{"formula": "Ba₂MgIn₆", "sg": "P-3m1", "xc": "r²SCAN", "computed band gap [eV]": 0.00}
{"formula": "La₂Nb₂O₅Se₂", "sg": "I4/mmm", "xc": "HSE", "computed band gap [eV]": 0.00}
{"formula": "barium tetrafluoroborate", "sg": "C2/m", "xc": "HSE", "computed band gap [eV]": 10.62}
{"formula": "AgCu4(AsO4)3", "sg": "C2/c", "xc": "HSE", "computed band gap [eV]": 3.35}
{"formula": "NaCa₂PuF₈", "sg": "I4/mmm", "xc": "HSE", "computed band gap [eV]": 3.63}
{"formula": "CdMn₅Cl₁₂", "sg": "C2/m", "xc": "HSE", "computed band gap [eV]": 4.72}
{"formula": "Am₂O₂Se", "sg": "P-3m1", "xc": "HSE", "computed band gap [eV]": 1.10}
{"formula": "Rb2MgCl4", "sg": "I4/mmm", "xc": "r²SCAN+rVV10", "computed band gap [eV]": 5.66}
{"formula": "Pb₆Se₅S", "sg": "C2/m", "xc": "HSE", "computed band gap [eV]": 0.73}
{"formula": "PbPu₂O₆", "sg": "C2/m", "xc": "HSE", "computed band gap [eV]": 3.04}
{"formula": "SrLaInO₄", "sg": "Pca2₁", "xc": "HSE", "computed band gap [eV]": 4.31}
{"formula": "Na₂Hg₂IrO₆", "sg": "C2/m", "xc": "HSE", "computed band gap [eV]": 2.04}